First-principles data

Task: estimate the GGA-PBE result for tungsten oxide (WO<sub>3</sub>) [Pm-3m] (-0.5% (001) biaxial strain).
Answer: strain energy 1.820 meV atom⁻¹ and mean in-plane stress σ<sub>∥</sub> (positive = tensile) -3.399 GPa

Task: estimate the GGA-PBE result for SnGeSi2O8 [P2/m] (+1.2% biaxial strain in the (001) plane).
Answer: strain energy 3.175 meV atom⁻¹ and mean in-plane stress σ<sub>∥</sub> (positive = tensile) 4.617 GPa

Task: estimate the PET-OMAD-S (machine-learned potential) result for hafnium titanium oxide (HfTi<sub>3</sub>O<sub>8</sub>) [Cm] (+2% (100) biaxial strain, out-of-plane dimension fixed) (remark: doubtful).
Answer: strain energy 11.69 meV atom⁻¹ and mean in-plane stress σ<sub>∥</sub> (positive = tensile) 7.187 GPa

Q: What does GGA-PBE give for 3C-SiC [F-43m] (+3% shear strain between [001] and [110])?
A: The strain energy is 7.092 meV atom⁻¹ and the shear stress is 7.213 GPa.

Q: What does PET-OMAD-S (machine-learned potential) give for stannite-type SnCdCu<sub>2</sub>Te<sub>4</sub> (+2.4% (001) biaxial strain)?
A: The strain energy is 4.827 meV atom⁻¹ and the mean in-plane stress σ<sub>∥</sub> (positive = tensile) is 1.091 GPa.

Task: estimate the PET-OMat-S (machine-learned potential) result for sodium lithium cobalt oxide (Na<sub>2</sub>LiCo<sub>3</sub>O<sub>6</sub>) [C2/m] (-3% (001) biaxial strain).
Answer: strain energy 13.12 meV atom⁻¹ and mean in-plane stress σ<sub>∥</sub> (positive = tensile) -7.944 GPa

Task: estimate the PET-OMat-S (machine-learned potential) result for rock-salt LaSb [Fm-3m] (+2% biaxial strain in the (001) plane).
Answer: strain energy 10.50 meV atom⁻¹ and mean in-plane stress σ<sub>∥</sub> (positive = tensile) 2.278 GPa

Task: estimate the Tersoff (force field) result for Si<sub>7</sub>C [P-43m] (-1.5% (001) biaxial strain).
Answer: strain energy 4.386 meV atom⁻¹ and mean in-plane stress σ<sub>∥</sub> (positive = tensile) -2.803 GPa

Q: What does PET-MAD-S 1.6 (machine-learned potential) give for gallium aluminum nitride (GaAlN<sub>2</sub>) [P3m1] (under uniaxial strain of +2% in the [1-100] direction)?
A: The strain energy is 4.009 meV atom⁻¹ and the uniaxial normal stress (compression negative) is 6.048 GPa.

Task: estimate the GGA-PBE result for γ-Li<sub>3</sub>AsO<sub>4</sub> (-1.5% (001) biaxial strain).
Answer: strain energy 2.515 meV atom⁻¹ and mean in-plane stress σ<sub>∥</sub> (positive = tensile) -2.159 GPa

Q: What does PBE+D3(BJ) give for Mo<sub>2</sub>S<sub>2</sub>SeTe [P3m1] (-3% (0001) biaxial strain)?
A: The strain energy is 27.70 meV atom⁻¹ and the mean in-plane stress σ<sub>∥</sub> (positive = tensile) is -7.903 GPa.

Q: What does Stillinger-Weber (force field) give for a freestanding sheet of W<sub>2</sub>Se<sub>3</sub>Te (uniaxial ΔL/L<sub>0</sub> = +1.5% along the in-plane direction orthogonal to a shortest lattice vector)?
A: The strain energy is 2.554 meV atom⁻¹ and the uniaxial stress (tension positive) is 1.671 N/m.